Within r2SCAN+rVV10, initially bare W(110), after adsorbing 3.5 Cl per nm² (0.85 nm² cell) (remark: from a provisional projection) is found to have an average Cl–W ICOHP of added Cl bonded to 3 W of -2.22 eV and a mean BO(Cl–W) by ICOBI, added Cl bonded to 3 W of 0.31.